{"compound": "EuPtGe3", "space_group": "I4mm, No. 107", "system": "(100) surface, 4.4 Å thick", "method": "HSE06", "calculated band gap [eV]": 0.00}
{"compound": "chalcopyrite-ordered InGaAs2", "system": "(110) surface, 10.4 Å thick", "experimental value": "Ga0.5In0.5As (alloy, F-43m): band gap = 0.72 eV (polycrystal, 300 K, direct, n = 5e16 to 2.5e18 cm-3, photoconductivity)", "method": "HSE06", "calculated band gap [eV]": 1.43}